Calculated properties

[one-shot HSE06 on r²SCAN+rVV10 orbitals and geometries] freestanding (100)-oriented monoclinic ZrO2 (P21/c) thin film with a thickness of 7 cation layers, clean slab (remark: not checked against measurements; the k-mesh can miss a band edge): ionization energy (IE) on the side with the higher vacuum energy = 8.22 eV, ionization potential (IP) at the face with the lower vacuum level = 7.94 eV, EA (higher-vacuum-level surface) = 3.13 eV, electron affinity χ at the face with the lower vacuum level = 2.85 eV, computed bandgap (counting any surface states) = 5.09 eV
[one-shot HSE06 on r²SCAN+rVV10 orbitals and geometries] a free-standing (100) film of 6 cation layers cut from monoclinic (P21/c) Hf0.5Zr0.5O2, Hf and Zr in alternate planes, bare (remark: this method missed its lab check; the k-mesh can miss a band edge): ionisation energy I from bulk Ev (mean of top and bottom faces) = 8.56 eV
[r²SCAN+rVV10] a free-standing (110) film of 6 cation layers cut from polar orthorhombic (Pca21) HfO2, polar axis c, bare (remark: the same calculation in HSE06 missed its lab check; the k-mesh can miss a band edge): ionisation energy I from bulk Ev (mean of top and bottom faces) = 6.25 eV